DFT results

| Compound | Space group | Case | Theory | Remark | Result |
|---|---|---|---|---|---|
| a-InGaZnO4 cooled at a rate of 3 × 10¹² K/s | - | O atom (of those within 4 Å) whose 1s level changes most at an O vacancy holding one H (charge -1; with two electrons trapped on metals) | HSE06 ΔSCF on r2SCAN geometries | not checked against measurements; a learned potential made the glass; some sites may ionize in a larger cell; some sites include a lasting rearrangement of the glass; most sites are probably less stable than at charge +1 | scatter (1σ) of the core-level O 1s binding-energy shift (over 19 sites) 0.43 eV |
| Ru(0001), with a quarter layer of O in hcp hollows (2×2) | - | C atom (bonded to 3 H and C; one of 2 alike) of intact adsorbed 3-hexyne, coverage 0.99 per nm² | RPBE ΔSCF on r2SCAN+rVV10 geometries | its lab check passed, but had no case like this | core-level C 1s binding energy (from the Fermi level, calibrated to one measured line) 284.36 eV |
| α-cristobalite SiO2(101) with 4.9 single silanols per nm² | - | reaction Ge-O-H* + Hf(NMe2)4 → Ge-O-Hf(NMe2)3* + HNMe2 (next cycle's ligand exchange; following O-H* + GeCl4 → O-GeCl3* + HCl and then O-GeCl3* + H2O → O-GeCl2(OH)* + HCl and then O-GeCl2(OH)* + H2O → O-GeCl(OH)2* + HCl and then O-GeCl(OH)2* + H2O → O-Ge(OH)3* + HCl; the grafted Ge is bonded to one O of the surface), 1.63 nm² cell | ωB97M-V//r2SCAN+rVV10 | not checked against measurements; other bonds change too | reaction energy (from the separated reactants to the separated products) -1.31 eV |
| diamond cubic Si | Fd-3m | interstitial Nb, charge +1, spin 1, about C3v symmetry, nucleus: Si with 4 Si at 2.35 to 2.36 Å, 4.52 Å from the atom with the most spin, mean of 3 alike | PBEsol on HSE06 geometries | sensitive to the k-mesh; the isotropic part lacks core polarization | isotropic ²⁹Si hyperfine coupling a 1.97 MHz; axial ²⁹Si hyperfine coupling b (A∥ = a + 2b) 0.20 MHz |
| free-standing HfO2 slab (parent phase: monoclinic P21/c, orientation: (-101), cation layers: 8) | - | H2O coverage of 2 per 35 Å² on each side | r2SCAN+rVV10 | not checked against measurements | energy relative to the bulk monoclinic (P21/c) phase and free H2O at 0 K 65.3 meV per cation |